Simulation summary

We ran DFT-r2SCAN on an atomically thin sheet of Sb2STe2 (+2.4% biaxial strain in its plane) and found that its electron effective mass m* is 0.17 m0. We ran DFT-r2SCAN on 2H-AgAlO2 and found that its electron effective mass m* is 0.52 m0.